First-principles data

| compound | symmetry | system | functional | remark | result |
|---|---|---|---|---|---|
| Li4CoSbO6 | C2 | ion: Li, by: vacancy, directions: 1 | a learned potential (on structures that it relaxed and DFT didn't) | - | Li vacancy migration barrier along the lowest-energy path (machine-learning potential) 0.66 eV |
| WFe | Pm-3m | - | r2SCAN meta-GGA | - | ΔHf 0.24 eV per atom |
| Ag2HgSnTe2S2 | C2 | - | r2SCAN meta-GGA | - | ΔHf -0.23 eV per atom |
| Zn2Sn3O8 | P4332 | - | r2SCAN meta-GGA | - | compression modulus 115 GPa |
| Cu3Mo2O9 | P-1 | - | r2SCAN meta-GGA | - | mean O 1s core-level shift due to screening 1.16 eV |
| Sc6N5 | C2/m | - | r2SCAN meta-GGA | - | V/N 12.6 Å^3/atom |
| K3Se5 | P1 | (01-1) surface | r2SCAN meta-GGA | - | surface energy γ 0.16 J/m2 |
| AgCdAlTe3 | I-42d | - | a fit to the RPA's screening (on r2SCAN's bands) | - | inverse screening length 1.14 Å⁻¹ |
| Mg2Mn(PO4)2 | P21/c | - | r2SCAN+U | - | ρ_calc 2.96 g/cm^3; energy relative to competing phases 4 meV atom⁻¹ |
| praseodymium(III) arsenate | I41/amd | - | HSE06 hybrid DFT | 4f levels left out | computed band gap 6.07 eV |
| Chevrel-phase Mo3Se4 | - | - | r2SCAN meta-GGA | - | root-mean-square band velocity at EF 1.44 10⁵ m/s; a-axis plasma frequency 1.10 eV; intraband plasma frequency for b-axis polarisation 1.10 eV; plasma frequency ωp along c 0.71 eV |
| Ho3N2Se | P63/mmc | (10-10) surface | r2SCAN meta-GGA | - | surface energy γ 1.16 J/m2 |